Calculations on the band of the C-C stretch of CH bonded to two C and Hf (mixed with the bend of CH bonded to two C and Hf; C-C stretch of CH3 bonded to C; the highest in wavenumber of 3 such; 2 modes per cell) at the reacting site after the step O-H* + Hf(MeCp)2Me(OMe) → O-Hf(MeCp)2(OMe)* + CH4 on (101)-oriented alpha-cristobalite SiO<sub>2</sub> with 4.9 Q3 Si-OH surface sites per nm² (supercell cross-section 1.6 nm²) with rev-vdW-DF2 (remark: the product may have lower forms) yield a bond length averaged over the stretching bonds of 1.421 Å. Calculations on the band of the Ge-B stretch of BH2 bonded to Ge and Si (mixed with the Si-B stretch of BH2 bonded to Ge and Si; one mode per cell) at the reacting site after the step B2H6(g) → BH3* + BH3(g) (at the two atoms of one dimer (bare Si and bare Ge)) on otherwise H-covered Si(001)-2×1 (2.4 nm² cell) with rev-vdW-DF2 (remark: the product may have lower forms) yield a bond length averaged over the stretching bonds of 2.137 Å. Calculations on the band of the antisymmetric Si-N stretch of N bonded to three Si (mixed with the skeletal bend at Si bonded to four N and Si; one mode per cell) at the reacting site after the step N-H* + SiMe3(NMe2) → N-SiMe3* + HNMe2 on a-Si<sub>3</sub>N<sub>4</sub> surface model with NH<sub>2</sub> and NH terminations (areal densities of 4.3 and 4.3 nm⁻², respectively) (supercell cross-section 1.2 nm²) with rev-vdW-DF2 (remark: one small patch, and a learned potential made the glass; the product may have lower forms) yield a bond length averaged over the stretching bonds of 1.743 Å.